Calculated properties

## amorphous multicomponent oxide with In, Ga and Zn cations in a mole ratio of 4:1:1, In atom (bonded to 6 O; to 5 O without the defect; 2.67 Å from the defect) at interstitial H (charge +1; as a hydroxyl; nearest metals Ga at 2.7 Å, In at 2.7 Å, In at 2.8 Å, In at 2.9 Å and In at 3.0 Å)
r2SCAN meta-GGA results
remark: such values missed their lab check, which had only other elements; a learned potential made the glass; includes a lasting rearrangement of the glass
¹¹⁵In C_Q: 238 MHz
EFG asymmetry parameter η: 0.24

## amorphous In-Ga-O with In:Ga = 1:2, In atom (bonded to 5 O; 3.42 Å from the defect) at an O vacancy holding one H (charge -1; as H on metal; the missing O was bonded to 2 In and 1 Ga; nearest metals In at 1.6 Å, Ga at 1.8 Å, In at 2.5 Å, Ga at 3.1 Å and Ga at 3.3 Å)
LAK on r²SCAN geometries results
remark: such values missed their lab check, which had only other elements; a learned potential made the glass; metals trap two of the electrons, and in HSE06 such forms are almost never as stable as charge +1
¹¹⁵In C_Q: -217 MHz

## amorphous In-Ga-Zn oxide (In:Ga:Zn = 10:1:1), In atom (bonded to 5 O; to 6 O without the defect; 3.90 Å from the defect) at interstitial H (charge -1; as a hydroxyl; nearest metals In at 2.5 Å, In at 2.7 Å, In at 2.8 Å, Ga at 2.8 Å and Ga at 2.9 Å)
LAK on r²SCAN geometries results
remark: such values missed their lab check, which had only other elements; a learned potential made the glass; it may ionize in a larger cell; metals trap two of the electrons, and in HSE06 such forms are almost never as stable as charge +1
¹¹⁵In C_Q: -303 MHz

## amorphous In-Ga-O with In:Ga = 1:5, In atom (bonded to 5 O at 2.07 to 2.26 Å), no defects, quench #8
r²SCAN with semicore states results
remark: such values missed their lab check, which had only other elements; a learned potential made the glass
¹¹⁵In C_Q: 210 MHz

## amorphous In-Zn-O with In:Zn = 1:1, In atom (bonded to 6 O; 3.45 Å from the defect) at an O vacancy (charge +2; the missing O was bonded to 3 In and 1 Zn; nearest metals Zn at 1.8 Å, In at 2.5 Å, In at 2.7 Å, In at 2.7 Å and Zn at 3.0 Å)
LAK on r²SCAN geometries results
remark: such values missed their lab check, which had only other elements; a learned potential made the glass; includes a lasting rearrangement of the glass
¹¹⁵In C_Q: -264 MHz

## amorphous multicomponent oxide with In, Ga and Zn cations in a mole ratio of 3:1:1, In atom (bonded to 6 O; 3.44 Å from the defect) at an O vacancy holding one H (charge -1; as H on metal; the missing O was bonded to 2 In and 2 Zn; nearest metals Zn at 1.9 Å, In at 2.2 Å, In at 2.3 Å, Zn at 2.3 Å and Zn at 3.0 Å)
HSE06 on r²SCAN geometries results
remark: such values missed their lab check, which had only other elements; a learned potential made the glass; it may ionize in a larger cell; metals trap two of the electrons, and in HSE06 such forms are almost never as stable as charge +1
¹¹⁵In C_Q: -267 MHz

## amorphous In-Ga-Zn oxide (In:Ga:Zn = 3:2:1), In atom (bonded to 6 O; 3.49 Å from the defect) at an O vacancy (charge 0; the missing O was bonded to 1 In, 1 Ga and 2 Zn; nearest metals Ga at 1.7 Å, Zn at 2.0 Å, In at 2.4 Å, Zn at 2.5 Å and Ga at 3.2 Å)
r2SCAN meta-GGA results
remark: such values missed their lab check, which had only other elements; a learned potential made the glass
¹¹⁵In C_Q: 100 MHz
EFG asymmetry parameter η: 0.47

## amorphous In-Zn-O with In:Zn = 5:1, In atom (bonded to 5 O at 2.08 to 2.21 Å), no defects, quench #6
LAK on r²SCAN geometries results
remark: such values missed their lab check, which had only other elements; a learned potential made the glass
¹¹⁵In C_Q: 214 MHz